{"compound": "magnesia (MgO)", "space_group": "Fm-3m", "system": "Ga_Mg–Ga_Mg complex, charge -1, spin 1/2, about C2h symmetry, nucleus: Mg with 6 O at 2.01 to 2.12 Å, 4.24 Å from the atom with the most spin, mean of 4 alike", "method": "PBEsol on HSE06 geometries", "remark": "this charge is never the stable one; the isotropic part lacks core polarization", "isotropic ²⁵Mg hyperfine coupling a [MHz]": -2.78, "axial ²⁵Mg hyperfine coupling b (A∥ = a + 2b) [MHz]": -0.23}